crystal; space group; case; theory; remark; binding energy E_b between the vacancy and the He interstitial (zero-point vibrations omitted, positive if binding is favourable) [eV]; vacancy trap binding energy for the helium interstitial (attraction positive, r2SCAN ZPVE included) [eV]
CoAl intermetallic; No. 221; bound He–vacancy pair, with the vacancy on the Co site,, He coordinated by 8 Al and 6 Co; r2SCAN+rVV10 on rescaled r2SCAN geometries; "not checked against measurements; run without spin, though r2SCAN would give the crystal moments"; 3.80; 3.80